DFT results

PBEsol gives CeNiSi (space group P6₃/mmc) (same cell size and shape as CeNiGe) a strong-absorption onset (α = 10 μm⁻¹) of 0.288 eV, a reflectance (589 nm) of 52.41 %, an optical constant n at 589 nm of 2.937, a k at 589 nm of 3.031, an optical constant n at 193 nm of 1.792 and a k at 193 nm of 2.358.